Simulation summary

With r2SCAN on a learned potential's paths, we obtain for Si vacancy migration in ordered Ge0.25Si0.75 (space group P-4m2) (path: the easiest that leads in all three directions) a migration energy for three-dimensional diffusion on the ion's own sublattice alone of 2.14 eV.